With OFR2, we obtain for RuOsP4 (space group P2/m, monoclinic) a formation energy from the elements of -0.61 eV/atom.
With r2SCAN+D3(BJ), we obtain for SnMgO2 (space group I4mm, tetragonal) (under biaxial strain of -0.5% in the (100) plane) (remark: without LO-TO splitting) a maximum zone-center phonon frequency (no LO-TO splitting) of 593 1/cm.
Calculations on CuYSe2 (space group C2/m, monoclinic) with DFT-PBEsol (remark: doubtful) yield a static dielectric constant ε0 of 16.5.
Calculations on cooperite (PtS) (-1.5% strain along [100], no Poisson relaxation) with rev-vdW-DF2 (remark: without LO-TO splitting) yield a maximum zone-center phonon frequency (no LO-TO splitting) of 471 1/cm.
With DFT-PBEsol, we obtain for AuAs (space group Cmcm) a ρ(300 K) of 19.4 micro-ohm cm.
With r2SCAN+rVV10, we obtain for W4SeTe7 (space group Cm, monoclinic) (-1.6% uniaxial strain parallel to [001]) a strain energy of 2.861 meV/atom and a uniaxial stress σ (positive in tension) of -2.306 GPa.
With DFT-HSE06, we obtain for NaSbSe2 (space group R-3m, rhombohedral) (under biaxial strain of -0.75% in the (11-20) plane) a lattice parameter c of 21.00 Å, a ρ of 4.922 g/cm³, a ⟨dNN⟩ of 2.903 Å, a shortest Na nearest-neighbour distance of 3.004 Å, a maximum distance from Na to its first-shell neighbors of 3.029 Å and a lattice strain perpendicular to the (11-20) planes of 0.416 %. In experiments on unstrained NaSbSe2 (β, NaCl type, high-temperature modification, Fm-3m), the density is 4.73 g/cm³ (X-ray density).
With DFT-PBEsol, we obtain for LaAlS2 (space group Pmn21) a formation energy from the elements of -1.53 eV/atom.